DFT results

At the r2SCAN level, tetragonal GaMn [I4/mmm] shows a states at the Fermi level of 0.63 per eV per atom.
According to r2SCAN, PtZn2 [Immm] has an electrons per atom (filled shells, Pt 5d) of 9.3, a band centre from the Fermi level (filled shells, Pt 5d) of -3.69 eV, an electrons per atom (filled shells, Zn 3d) of 10 and a band centre from the Fermi level (filled shells, Zn 3d) of -7.77 eV.
According to r2SCAN, tetragonal Zn2CuLa3 [P4/mmm] has a width of hyperbolic range of 0.00 eV and a mean interband ε2 from 800 to 2500 nm of 29.
According to r2SCAN, monoclinic copper pyrovanadate [C2/m] has a gap slope with pressure of -26.3 meV/GPa, a calculated gap slope with log volume of 0.62 eV, a calculated least direct gap slope with log volume of 1.08 eV, a log moment slope with log volume of 0.01 and a hydrostatic bulk modulus of 23.5 GPa. In the lab, Cu2V2O7 (phase not stated) shows a bulk modulus of 64 GPa.
According to r2SCAN, LaRuIn [Pnma] has a field gradient Vzz (La) of 3.28 ×10²¹ V/m², a field gradient's asymmetry (La) of 0.36, a quadrupole coupling size (La) of 16.3 MHz, a highest NQR line (La) of 3.45 MHz, a field gradient Vzz (Ru) of -8.74 ×10²¹ V/m² and a field gradient's asymmetry (Ru) of 0.01.
According to r2SCAN+rVV10, CuPS4 [C2/c] has a hole mass (at 7° from c) of 1.6 m_e, a hole mass (along b) of 2.9 m_e and a hole mass (at 7° from the normal to the bc plane) of 9.0 m_e.
At the r2SCAN+U level, tetragonal NiAc2O4 [I4/mmm] shows an electron mass (in the ab plane) of 0.44 m_e and an electron mass (along c) of 0.72 m_e.
According to r2SCAN+rVV10, triclinic C3H5N3O4S [P-1] has a nearest neighbours (H–N) of 1.01 Å, a nearest neighbours (C–H) of 1.09 Å, a nearest neighbours (C–O) of 1.21 Å, a nearest neighbours (C–N) of 1.31 Å, a nearest neighbours (O–N) of 1.42 Å and a nearest neighbours (O–S) of 1.43 Å.
At the r2SCAN+rVV10 level, triclinic C12H10N2O3 [P-1] shows a mean Bader basin volume (C) of 10.1 Å³, a mean Bader basin volume (H) of 6.1 Å³, a mean Bader basin volume (O) of 16.8 Å³ and a mean Bader basin volume (N) of 9.1 Å³.
According to r2SCAN, orthorhombic GaRu5Sc6 [Immm] has an interband ε2 (3 eV) of 14 and an interband ε2 (5 eV) of 11.
According to r2SCAN, BaCuTe2S4 [I-42m] has a resistivity times mean free path along worst axis of 58.9 ×10⁻¹⁶ Ω m².
At the r2SCAN level, hexagonal Al3Zr5Sc [P6_3/mcm] shows an energy of formation of -0.38 eV per atom.